Simulation summary

According to ωB97X-D3(BJ), gaseous SiMe3(OAc) (name: (acetato)trimethylsilane) has a widest C–Si–O angle of 152 deg and a ∠O–Si–O of 50 deg.
According to ωB97X-D3(BJ), gaseous SiMe3(OiPr)⁺ (doublet, cation of: isopropoxytrimethylsilane) has a widest C–Si–O angle of 118 deg.